DFT results

## GaTa3O9 in Pmma
HSE results
computed band gap: 4.34 eV

## Pd3S4 in R-3m
vdW-DF-cx results
atomic volume: 16.9 Å^3/atom

## Nb5S4(120) slab in I4/m
r²SCAN+rVV10 results
remark: perhaps lowered by a distortion
surface energy γ: 1.33 J/m^2

## La4AuGe3 in Pmm2, (111) surface
r²SCAN results
remark: on the La2AuGe side of (111), N next to La, H to Ge and La
DFT-r2SCAN reaction barrier for NH3 dissociation from the adsorbed molecular precursor: 0.78 eV
r2SCAN saddle-point energy for NH3 dissociation: -0.058 eV
NH3 dissociated-state energy with the fragments next to each other (r2SCAN meta-GGA): -1.25 eV

## Ho5Ni2Bi in I4/mcm
r²SCAN results
mean formation energy of a set of vacancies: 0.97 eV

## BaPd3Sn in I4mm
r²SCAN+rVV10 results
bulk elastic modulus: 86 GPa

## Ca2PtSi(10-1) slab in P2_1/m
r²SCAN results
vacuum work function: 1.89 eV

## ZnMnO3 in R-3
r²SCAN+U+rVV10 results
elastic shear modulus: 67 GPa
elastic modulus: 180 GPa

## ordered Hf0.5Zr0.5N in R-3m
r²SCAN results
Wulff shape elongation: 1
flatness of the Wulff polyhedron: 1
fraction of the Wulff shape covered by the predominant {hkl} family: 99 %
average surface energy γ_avg of the Wulff particle: 1.623 J/m^2
energy of formation of a 5 nm nanocrystal: -1.742 eV atom⁻¹

## Hf3Zr2N4 in C2/m, isolated Yb impurity
GGA-PBEsol results
enthalpy of solution of Yb: -0.08 eV
ΔH_sol(Yb) at saturation: -0.07 eV
Yb impurity relaxation volume Ω_rel: 3.1 Å^3

## SrLaFeO4 in I4mm
r²SCAN+U results
atomic volume: 13.6 Å^3/atom

## La3AgSnS7 in P6_3
the study of doping limits (r²SCAN+rVV10, against HSE06's band edges) results
n-type Fermi-level limit below E_C: 1.055 eV